DFT results

With DFT-r2SCAN, we obtain for orthorhombic Sr₄GaRuO₈ in Cmmm, no. 65 a bulk over shear modulus of 1.81, a longitudinal sound speed of 6.30 km/s, a transverse sound speed of 3.56 km/s, a mean sound speed of 3.95 km/s, a Debye temperature of 493 K and a minimum lattice thermal conductivity of 1.3 W/(m K).
With r2SCAN+rVV10, we obtain for orthorhombic ErSCl in Pmmn, no. 59 a bulk over shear modulus of 1.61, a longitudinal sound speed of 3.41 km/s, a transverse sound speed of 1.99 km/s, a mean sound speed of 2.21 km/s, a Debye temperature of 223 K and a minimum lattice thermal conductivity of 0.47 W/(m K).
With DFT-r2SCAN, we obtain for rhombohedral LaY₂Pt₉ in R-3m, no. 166 (remark: metallic, and in good metals electrons carry most of the heat) a bulk over shear modulus of 2.94, a longitudinal sound speed of 4.18 km/s, a transverse sound speed of 2.02 km/s, a mean sound speed of 2.27 km/s, a Debye temperature of 255 K and a minimum lattice thermal conductivity of 0.65 W/(m K).
Calculations on SrAuZn2Al in Imm2 with DFT-r2SCAN (remark: metallic, and in good metals electrons carry most of the heat) yield a bulk over shear modulus of 2.57, a longitudinal sound speed of 3.80 km/s, a transverse sound speed of 1.92 km/s, a mean sound speed of 2.16 km/s, a Debye temperature of 233 K and a minimum lattice thermal conductivity of 0.56 W/(m K).
With DFT-r2SCAN, we obtain for tetragonal W₂Co₉Ni in P4/mmm, no. 123 (remark: metallic, and in good metals electrons carry most of the heat) a bulk over shear modulus of 2.00, a longitudinal sound speed of 6.03 km/s, a transverse sound speed of 3.30 km/s, a mean sound speed of 3.68 km/s, a Debye temperature of 490 K and a minimum lattice thermal conductivity of 1.4 W/(m K).
With DFT-r2SCAN, we obtain for monoclinic Ba₈Ni₆N₇ in C2/c, no. 15 a bulk over shear modulus of 2.40, a longitudinal sound speed of 4.07 km/s, a transverse sound speed of 2.11 km/s, a mean sound speed of 2.36 km/s, a Debye temperature of 252 K and a minimum lattice thermal conductivity of 0.59 W/(m K).
Calculations on hexagonal LaMg₅ in P6/mmm, no. 191 with DFT-r2SCAN (remark: metallic, and in good metals electrons carry most of the heat) yield a bulk over shear modulus of 1.45, a longitudinal sound speed of 5.21 km/s, a transverse sound speed of 3.12 km/s, a mean sound speed of 3.46 km/s, a Debye temperature of 346 K and a minimum lattice thermal conductivity of 0.72 W/(m K).
With DFT-r2SCAN, we obtain for orthorhombic Ca₃Ni₄P₄ in Immm, no. 71 (remark: metallic, and in good metals electrons carry most of the heat) a bulk over shear modulus of 1.83, a longitudinal sound speed of 6.41 km/s, a transverse sound speed of 3.60 km/s, a mean sound speed of 4.01 km/s, a Debye temperature of 475 K and a minimum lattice thermal conductivity of 1.2 W/(m K).